With ωB97X-D3(BJ), we obtain for the gas-phase ligand exchange Ta(CH3)3Cl2 + GeH4 → TaH(CH3)3Cl + GeH3Cl a Ta-Cl distance (reacting bond in the first reactant) of 2.33 Å, a Ta-Cl Mayer bond order (reacting bond in the first reactant) of 1.11, a Hirshfeld charge on the Ta in the first reactant of 0.68 e, a Ge-H distance (reacting bond in the second reactant) of 1.53 Å, a Ge-H Mayer bond order (reacting bond in the second reactant) of 0.96 and a Hirshfeld charge on the Ge in the second reactant of 0.24 e.
With ωB97X-D3(BJ), we obtain for the gas-phase proton-transfer reaction TaBr3Cl2 + HCl → TaBr2Cl3 + HBr a Ta-Cl distance (new bond in the first product) of 2.31 Å, a Ta-Cl Mayer bond order (new bond in the first product) of 1.16, a Hirshfeld charge on the Ta in the first product of 0.55 e, a H-Br distance (new bond in the second product) of 1.42 Å and a H-Br Mayer bond order (new bond in the second product) of 0.99.
With ωB97X-D3(BJ), we obtain for the gas-phase protolysis Ta(OH)2Cl3 + H2O → Ta(OH)3Cl2 + HCl a Ta-Cl distance (reacting bond in the first reactant) of 2.36 Å, a Ta-Cl Mayer bond order (reacting bond in the first reactant) of 1.04, a Hirshfeld charge on the Ta in the first reactant of 0.73 e, a H-O distance (reacting bond in the second reactant) of 0.96 Å and a H-O Mayer bond order (reacting bond in the second reactant) of 1.00.